With hybrid DFT (HSE06), we obtain for intermetallic Mg$_{4}$ZnIn$_{5}$ in P$\bar{1}$, no. 2 a computed band gap of 0.00 eV.